Calculated properties

[r²SCAN] a-InGaZnO4 at a low density of 5.24 g/cm³, O atom (neighbours Zn at 1.98 Å (which has 4 O), Ga at 2.13 Å (4 O), In at 2.17 Å (5 O), In at 2.25 Å (5 O); 2.69 Å from the defect) at an O vacancy (charge +1; the missing O was bonded to 2 Ga and 1 Zn; nearest metals Ga at 1.8 Å, Zn at 2.1 Å, Ga at 2.5 Å, In at 3.4 Å and In at 3.7 Å) (remark: a learned potential made the glass; this form is never the stable one in HSE06): Ns↑ − Ns↓ in the atom's PAW sphere = 0.008 electrons, atomic p spin population (PAW sphere) = 0.053 electrons